DFT results

DFT-HSE06 predicts that TaSi2C3 [I-4m2, tetragonal] has a D(E) averaged from about 0.2 eV below to about 0.2 eV above EF of 0.296 states/eV per atom.
optB86b-vdW predicts that Co3TaTi4 [P4/mmm, tetragonal] has a D(E) averaged from about 0.2 eV below to about 0.2 eV above EF of 1.056 states/eV per atom.
N12-SX gives CMo2 [P-3m1, trigonal] a D(E) averaged from about 0.2 eV below to about 0.2 eV above EF of 0.374 states/eV per atom and an average Fermi velocity of 8.047 10⁵ m/s.
AM05 gives GaRu2Sc [Fm-3m, cubic] a D(E) averaged from about 0.2 eV below to about 0.2 eV above EF of 1.175 states/eV per atom and an average Fermi velocity of 3.305 10⁵ m/s.
DFT-PBEsol predicts that A15 PdV3 has a D(E) averaged from about 0.2 eV below to about 0.2 eV above EF of 1.609 states/eV per atom.
DFT-r2SCAN gives Heusler SnCo2Mn ((001) in-plane biaxial strain of +3%) a D(E) averaged from about 0.2 eV below to about 0.2 eV above EF of 0.534 states/eV per atom, an average Fermi velocity of 4.227 10⁵ m/s, a spin polarization P close to the Fermi level of -3.51 %, a max. atomic spin moment ms of 3.526 Bohr magnetons, a strain energy of 16.95 meV/atom and a mean in-plane stress σ∥ (positive = tensile) of 6.831 GPa. As measured, unstrained SnCo2Mn (L2_1, Fm-3m) has an ordered moment of 3.6 μB (for Mn).
WC gives Ga2Pd2LuBa [P-3m1, trigonal] a D(E) averaged from about 0.2 eV below to about 0.2 eV above EF of 0.720 states/eV per atom.
DFT-r2SCAN predicts that InNi4Y [F-43m, cubic] has a D(E) averaged from about 0.2 eV below to about 0.2 eV above EF of 0.678 states/eV per atom.
MN12-L predicts that CuSr [R-3m, rhombohedral] (-3% [0001] uniaxial strain) has a D(E) averaged from about 0.2 eV below to about 0.2 eV above EF of 0.632 states/eV per atom and an average Fermi velocity of 4.239 10⁵ m/s.
DFT-HSE06 gives AlGaCu2Zr2 [P-6m2, hexagonal] (with the lattice vectors of Zr2Pt2GaAl) a D(E) averaged from about 0.2 eV below to about 0.2 eV above EF of 0.607 states/eV per atom.
r²SCAN+rVV10 predicts that SnCu2BeTe4 [I-42m, tetragonal] has a D(E) averaged from about 0.2 eV below to about 0.2 eV above EF of 0.079 states/eV per atom.
MS-PBEl predicts that AuMoZr2 [P4/mmm, tetragonal] (under +1.5% shear between [100] and [001]) has a D(E) averaged from about 0.2 eV below to about 0.2 eV above EF of 0.773 states/eV per atom, an average Fermi velocity of 4.004 10⁵ m/s, a strain energy of 0.427 meV/atom and a τ of 0.521 GPa.